PBEsol ΔSCF on HSE06 geometries gives an O atom (bonded to 2 Si at 1.62 to 1.64 Å with an angle of 131°; 4.7 Å from the defect's centre; 0.9 Å into the amorphous SiO2 from the Si0.75Ge0.25/SiO2 interface at the channel's upper face) at a Si vacancy with added 4 H (charge 0; 3.0 Å into the Si0.75Ge0.25 from the Si0.75Ge0.25/SiO2 interface at the channel's upper face) in a stack of HfO2/SiO2 on Si0.75Ge0.25(001) strained to Si (remark: atoms' shifts narrowly missed their lab check; one small model of the interface; the alloy is an ordered stand-in) a core-level O 1s binding-energy shift (relative to the mean line inside the amorphous SiO2 on the channel's upper face without the defect) of -0.57 eV, an initial-state part of the O 1s shift (relative to the mean line inside the amorphous SiO2 on the channel's upper face without the defect) of -0.11 eV and a final-state (screening) part of the O 1s shift (relative to the mean line inside the amorphous SiO2 on the channel's upper face without the defect) of -0.46 eV.